First-principles data

AM05 gives the point defect V_Cd⁰ in cubic CdGeLi2 in Fm-3m (32-atom supercell) a density of states within about 0.4 eV of the Fermi level of 0.319 states/eV per atom.
WC gives 4H-Ag in P63/mmc a density of states within about 0.4 eV of the Fermi level of 0.275 states/eV per atom.